Simulation summary

According to PBEsol, SrCuSn₃ (space group I4mm) has a compression modulus of 57 GPa. At the LDA+SOC level, CuIn₂AsTe₂ (space group I4̄m2) shows a compression modulus of 57 GPa. According to LDA, MgZn₂S₂Se (space group I4̄m2) has a compression modulus of 76 GPa. According to PET-OMat-S+D3(BJ) (machine-learned potential), Te₄Bi₃AsSe₂ (space group Cm) has a compression modulus of 34 GPa. According to HSE06, Zn₃IrAu₂ (space group P4/mmm) has a compression modulus of 142 GPa. At the HSE06 level, CsCaI3 (space group Cmcm) shows a compression modulus of 13 GPa. At the PBEsol level, CaMgSc₄In₆ (space group C2/m) shows a compression modulus of 61 GPa. At the HSE06 level, ordered YAs₀.₇₅Sb₀.₂₅ (space group Cmmm) shows a compression modulus of 76 GPa. According to MACE-MPA-0 (machine-learned potential), Mg2HgZnTe4 (space group I-42m) has a compression modulus of 37 GPa. According to PET-OMat-S (machine-learned potential), BiInS₂ (space group R3m) has a compression modulus of 24 GPa. At the BEEF-vdW level, NaZnSb (space group F4̄3m) shows a compression modulus of 31 GPa. According to PBEsol, β-Be₃N₂ has a compression modulus of 217 GPa. At the Stillinger-Weber (force field) level, Cd₃HgSSe₃ (space group Pm) shows a compression modulus of 56 GPa. At the rVV10 level, AsSeBr (space group P2₁/m) shows a compression modulus of 26 GPa. According to PET-MAD-S 1.6+D3(BJ) (machine-learned potential), HgGaI₄ (space group P1̄) has a compression modulus of 11 GPa. According to HSE06, Tl3BiSe4 (space group I4/mmm) has a compression modulus of 41 GPa.